PdS2 (Pnnm) by LDA → density of states within about 0.4 eV of the Fermi level 0.536 states/eV per atom
Sr2IrPt3Ge4 (P-4m2), neutral Ge interstitial, 30-atom cell by r2SCAN+SOC → density of states within about 0.4 eV of the Fermi level 0.399 states/eV per atom
trigonal Se (P3121), Mo(Se) center, 5.56% Mo by DSH → calculated widest gap near the Fermi level 0.392 eV, net spin moment of the cell 1.978 μB, largest spin moment on one atom 1.995 μB [expt.: undoped Se (P3121): band gap = 1.8 eV (298 K)]
K4W2OCl10 (Fmmm), Br substituting for Cl (3-fold site), 1 in 20 by r2SCAN+SOC → density of states within about 0.4 eV of the Fermi level 0.519 states/eV per atom